DFT-r2SCAN run on Mn2PdGa8 in P4/mmm, (101) surface finished: surface energy = 1.14 J/m2
r²SCAN+rVV10 run on Y2PtSe5 in No. 147 finished: density = 6.06 g/cm³, energy above competing phases = 79 meV/atom, cohesive energy = 5.00 eV/atom
DFT-r2SCAN run on TiWO5 in No. 14 finished: net magnetic moment = 0.00 μB/atom
DFT-r2SCAN run on ScRhP in No. 189 finished: shear modulus = 85 GPa, Young's modulus = 219 GPa
r²SCAN+rVV10 run on arsenic trioxide(010) slab in No. 9 finished: surface energy = 0.12 J/m2
r²SCAN+U run on CuScO(AsO4) in No. 62 (remark: the magnetic order is undecided) finished: largest atomic moment = 0.71 μB, magnetisation = 0.00 T, lead of parallel spins over the best other order = -0.4 meV per magnetic atom
DFT-PBEsol run on Ni3Pd4Zn in No. 123 finished: volume = 12.9 Å³/atom
r²SCAN+U run on LuMnF6 in No. 139 (remark: not an altermagnet) finished: spin polarisation of a current along its best direction = 0.00 %, largest altermagnetic splitting = 0.00 eV, mean altermagnetic splitting = 0.000 eV
r²SCAN+rVV10 run on La3GaP4 in No. 156 finished: volume = 25.9 Å³/atom
DFT-r2SCAN run on MgW3CN4 in No. 160 finished: shear modulus = 236 GPa, Young's modulus = 570 GPa
DFT-r2SCAN run on magnesium bismuthate in No. 136 finished: density = 7.81 g/cm³, energy above competing phases = 14 meV/atom, cohesive energy = 3.98 eV/atom
r²SCAN+rVV10 run on Cr2Mn3 in No. 139 finished: volume = 13.2 Å³/atom